Calculated properties

DFT (r2SCAN) predicts that the Σ5 (001) twist grain boundary in C11b MoSi2 has a d_min(Mo-Mo) of 3.15 Å, a closest Mo-Si approach of 2.50 Å and a d_min(Si-Si) of 2.21 Å.

DFT (r2SCAN) gives a twin boundary on the (33-61) plane of WC-type MoP a d_min(Mo-Mo) of 2.69 Å, a closest Mo-P approach of 2.27 Å and a d_min(P-P) of 2.41 Å.